DFT results

V2Lu (P6/mmm) | PBEsol+SOC | DOS within ~0.2 eV of EF 1.230 states/eV per atom
Co7Nb6 μ phase, uniaxially strained by -1% along [0001] | PET-OMat-S (machine-learned potential) | mean atomic volume 13.7 Å3/atom